Calculated properties

tetragonal Al₃Zr (zirconium trialuminide) in I4/mmm, #139, titanium atom occupying an aluminum lattice site (Ti_Al), the 4e Al site, D023 structure; r2SCAN + defect scattering theory (remark: not checked against measurements); orientationally averaged specific residual resistivity (dilute limit) 23.9 μΩ cm per at.%; Δρ0,a/c in the dilute limit 19.7 μΩ cm per at.%; c-axis residual resistivity per atomic percent in the dilute limit 32.3 μΩ cm per at.%